* monoclinic Ag3Se2 (C2/m, no. 12): r²SCAN real relative permittivity (n² − k²) at 633 nm 5.5, dielectric loss factor ε″ at 633 nm wavelength 7.0
* tetragonal GeNbNi (I4/mmm, no. 139): r²SCAN reflectance at a wavelength of 450 nm 55 %, reflectance at a wavelength of 550 nm 53 %, reflectance at a wavelength of 633 nm 54 %, reflectance at a wavelength of 650 nm 54 %
* tetragonal GaPd2SbSr (P4/nmm, no. 129): r²SCAN reflectance at a wavelength of 450 nm 44 %, reflectance at a wavelength of 550 nm 55 %, reflectance at a wavelength of 633 nm 63 %, reflectance at a wavelength of 650 nm 64 %
* rhombohedral Br6CaIn2Sn (R3, no. 146): r²SCAN+rVV10 splitting of the top two valence bands 0.14 eV
* tetragonal Au3Ba2Bi4Cu (P-4m2, no. 115): r²SCAN+rVV10 ρ 10.5 g/cm3
* orthorhombic Co2Mn (Cmcm, no. 63): r²SCAN unscreened intraband plasma energy 5.31 eV, smallest eigenvalue of the unscreened plasma frequency tensor 4.93 eV, lowest bulk plasmon energy 15.83 eV, solar energy absorption of an opaque layer 41 %, fraction of daylight transmitted by a 10-nm-thick film 22 %, hyperbolic window width 0.00 eV
* monoclinic K4O17Si4U3 (C2/m, no. 12): r²SCAN+U total magnetic moment per atom 0.00 Bohr magnetons per atom
* SrCaB12 (P4/mmm): r²SCAN electronic density of states at the Fermi level N(EF) 0.012 per eV per atom
* orthorhombic Cu4Si2Sr (Cmmm, no. 65): r²SCAN mean Bader effective charge QB of Sr 1.35 e, mean Bader effective charge QB of Cu -0.16 e, mean Bader effective charge QB of Si -0.35 e
* rhombohedral Al2Mo3V3 (R32, no. 155): r²SCAN on-site magnetic moment m_V 0.35 μ_B, on-site magnetic moment m_Mo -0.07 μ_B
* monoclinic C8H16N2O6S (C2/c, no. 15): r²SCAN+rVV10 absolute value of eQV_zz/h at the sulfur nucleus 26.3 MHz, highest-frequency S NQR line 13.7 MHz
* orthorhombic InPt2Sr6 (Immm, no. 71): r²SCAN electronic density of states at the Fermi level N(EF) 0.59 per eV per atom